According to r2SCAN+rVV10, a neutral Ti vacancy (site 2 of 2) in HfTi2O6 (Cm) (36-atom cell) has a net spin moment of the cell of 2 μB and a largest spin moment on one atom of 0.723 μB.
At the r²SCAN level, a nickel atom occupying a germanium lattice site in Hg2CuTi-type Mn₂CoGe (substituted fraction x = 1/8) shows a net spin moment of the cell of 68.03 μB and a largest spin moment on one atom of 3.679 μB.
At the HSE06 level, a substitutional sodium dopant in lonsdaleite Si (substituted fraction x = 1/36) (remark: doubtful) shows a net spin moment of the cell of 0.500 μB and a largest spin moment on one atom of 0.035 μB.
At the PBEsol level, C substituting for N in Ca2BeN2 (I4/mmm) (1 in 10) (remark: doubtful: the moment doesn't fit the electron count, so bands are partly filled on this k-mesh) shows a net spin moment of the cell of 0.558 μB and a largest spin moment on one atom of 0.159 μB.
At the HISS level, a neutral tellurium self-interstitial in V₂Te₃ (No. 167) (simulation box of 30 atoms) shows a net spin moment of the cell of 0.171 μB and a largest spin moment on one atom of 2.664 μB.
According to AM05, a neutral arsenic vacancy (site 2 of 3) in Ga₂Al₄As₃Sb₃ (No. 6) (simulation box of 24 atoms) (remark: doubtful) has a net spin moment of the cell of 0.126 μB and a largest spin moment on one atom of 0.008 μB.
According to mBEEF, a nitrogen atom occupying an oxygen lattice site (site 1 of 6) in CdHg₂SeO₆ (No. 2) (substituted fraction x = 1/24) has a net spin moment of the cell of 0.999 μB and a largest spin moment on one atom of 0.588 μB.
At the r²SCAN level, a copper atom occupying a ruthenium lattice site (site 4 of 10) in MoRu₅Co (No. 156) (Cu doping level: 3.33%) (remark: doubtful) shows a net spin moment of the cell of 8.778 μB.
According to BEEF-vdW, a vanadium atom occupying a lanthanum lattice site in rhombohedral perovskite LaGaO₃ (substituted fraction x = 1/6) has a net spin moment of the cell of 2 μB and a largest spin moment on one atom of 1.821 μB.
At the HISS level, I substituting for Te in Cd4MnSe4Te (I-4) (1 in 4) (remark: doubtful: the k-mesh, or the interpolation on it, may be too coarse) shows a net spin moment of the cell of 21 μB.
At the PBEsol level, a neutral arsenic vacancy (site 2 of 6) in InAl₇As₈ (No. 25) (simulation box of 32 atoms) (remark: doubtful) shows a net spin moment of the cell of 0.927 μB.
At the LDA level, a neutral Sr vacancy in Sr2RuAlO6 (Fm-3m) (40-atom cell) (remark: not the ground state) shows a net spin moment of the cell of 4.086 μB and a largest spin moment on one atom of 0.605 μB.
At the PBEsol level, a substitutional lithium dopant (site 2 of 2) in S (No. 145) (substituted fraction x = 1/27) shows a net spin moment of the cell of 1 μB and a largest spin moment on one atom of 0.314 μB.
At the TASK level, C substituting for N (site 4 of 4) in Ga3AlN4 (R3m) (1 in 16) shows a net spin moment of the cell of 0.995 μB and a largest spin moment on one atom of 0.312 μB.
According to r2SCAN+rVV10, an iron atom occupying a manganese lattice site in a sheet of MnS₂ (Fe doping level: 14.3%) (remark: doubtful: the moment doesn't fit the electron count, so bands are partly filled on this k-mesh) has a net spin moment of the cell of 19.75 μB and a largest spin moment on one atom of 3.047 μB.
According to LDA, a phosphorus atom occupying a sulfur lattice site (site 4 of 4) in ZrSn₃S₈ (No. 164) (substituted fraction x = 1/24) has a net spin moment of the cell of 0.999 μB and a largest spin moment on one atom of 0.209 μB.